Computed values

interstitial H in amorphous Sn-Zn oxide (Sn:Zn = 1:2); HSE06 + transition-state theory with r²SCAN prefactors (remark: a learned potential made the glass; the activation energy is too high, to judge by measurements on In-Ga-Zn oxides); standard deviation over samples of the activation energy of the defect's diffusivity at charge +1, 100 to 400 °C 0.08 eV